Calculated properties

[PBEsol on HSE06 geometries] α-Al2O3, Hg substituting for Al, charge 0, spin 1/2, about C1 symmetry, nucleus: Al with 6 O at 1.84 to 1.97 Å, 1.89 Å from the atom with the most spin: ²⁷Al nuclear quadrupole coupling constant (NQCC) = -2.83 MHz, net spin within the atom's Voronoi cell = -0.002 electrons